Simulation summary

rubidium scandium zinc chloride RbScZnCl$_{6}$ (space group P312, #149); r2SCAN+rVV10 (remark: doubtful); mean electron mass 2.17 m_e
francium platinum hydride FrPtH (space group Cmcm, #63); r2SCAN+rVV10; mean electron mass 0.40 m_e
RbTlSiSe3 (space group P1); SG4; mean electron mass 0.65 m_e
GaAl$_{2}$BN$_{4}$ (space group Pm, #6); LDA; mean electron mass 0.41 m_e
HfSnPtS6 (space group P3m1); r2SCAN; mean electron mass 0.53 m_e
intermetallic HfAuAl (space group F$\bar{4}$3m, #216); SCAN; mean electron mass 0.36 m_e
Hf$_{3}$Se$_{2}$S$_{3}$Te (space group P1, #1); r2SCAN+D3(BJ) (remark: doubtful); mean electron mass 0.53 m_e
LaIrPoO$_{6}$ (space group P312, #149); r2SCAN; mean electron mass 1.19 m_e
ordered Zn$_{2}$SbI$_{0.5}$Br$_{0.5}$ (space group I$\bar{4}$, #82); r2SCAN; mean electron mass 0.13 m_e
KRbNa2S2 (space group P4mm); r2SCAN; mean electron mass 0.31 m_e
ordered PbSn$_{0.5}$Ge$_{0.5}$P$_{2}$ (space group I$\bar{4}$, #82); HSE06; mean electron mass 0.26 m_e
CsLiSnBr$_{2}$Cl$_{4}$ (space group C2, #5); r2SCAN; mean electron mass 1.17 m_e
Sr$_{3}$Lu$_{2}$Ag$_{2}$O$_{5}$Se$_{2}$ (space group I4/mmm, #139); TASK; mean electron mass 0.47 m_e
indium gallium aluminum phosphide In$_{3}$Ga$_{2}$AlP$_{6}$ (space group P$\bar{4}$m2, #115); LDA; mean electron mass 0.10 m_e
ordered Mg$_{0.75}$Zn$_{0.25}$Se (space group P$\bar{4}$3m, #215); HLE16; mean electron mass 0.27 m_e
MgZnSe2 (space group Pmn21); LDA; mean electron mass 0.14 m_e
AgBa2Br5 (space group C2/c); r2SCAN; mean electron mass 0.39 m_e
ordered Rb$_{0.5}$K$_{1.5}$O (space group P$\bar{4}$m2, #115); PBEsol; mean electron mass 0.37 m_e
KNaCa2Cl2Br4 (space group Amm2); r2SCAN (remark: doubtful); mean electron mass 0.79 m_e
Li2Al2Se3Te (space group C2); r2SCAN; mean electron mass 0.37 m_e
CdPb$_{3}$Se$_{2}$STe (space group Cm, #8); HSE06; mean electron mass 0.26 m_e
scandium zinc oxide Sc$_{2}$ZnO$_{4}$ (space group R3m, #160); r2SCAN; mean electron mass 0.80 m_e
KO$_{3}$At (space group R3c, #161); r2SCAN; mean electron mass 0.32 m_e
CuHg2GaSe4 (space group I-4); HSE06; mean electron mass 0.05 m_e